First-principles data

* ThCu₂Si₂ (#139): r²SCAN lattice constant a 4.118 Å, cell length c 9.743 Å; vs expt.: a = 4.104, c = 9.864 Å (ThCr2Si2 type, X-ray diffraction)